Calculated properties

crystal, space group, system, method, remark, result
Mg2Cd3S5, Imm2, "neutral Cd-on-Mg antisite, 30-atom cell, from the pure elements", GGA-PBEsol, -, defect formation energy 1.56 eV
cesium lithium iridium bromide Cs2LiIrBr6, "P-3m1, trigonal", "(11-20) face, 11.2 Å thick film", HISS, -, ionisation energy 6.67 eV
NaCaCrH6, F-43m, "neutral Cr vacancy, 36-atom cell, from the pure elements", rMS-RPBEl, doubtful: it includes the strain energy of another functional's geometry, defect formation energy 2.60 eV
Nb-Co compound NbCo3, -, "thin (0001)-oriented layer, roughly 14 angstroms thick", vdW-DF2, -, N(E) within ~0.2 eV of EF 1.090 states/eV per atom; spin polarisation of the electronic states near the Fermi level -21.60 %; maximum spin magnetic moment on a single atom 0.848 Bohr magnetons